Simulation summary

- RaFeCm2S5 in #108: r2SCAN meta-GGA cohesive energy 5.08 eV/atom, density 7.44 g/cm³, net moment 10 μB per formula unit
- AuSeO4 in P-1, at 300 K: r²SCAN+rVV10 lattice thermal conductivity within one 100 nm grain (a) 2.3 W/(m K), lattice thermal conductivity within one 100 nm grain (b) 0.82 W/(m K), lattice thermal conductivity within one 100 nm grain (c) 1.7 W/(m K)
- NbN/6H-SiC(000-1) Schottky contact: r2SCAN meta-GGA interface energy 0.29 J/m²
- EuPtIn in #62: r2SCAN meta-GGA field gradient Vzz (Pt) 22.8 ×10²¹ V/m², field gradient's asymmetry (Pt) 0.37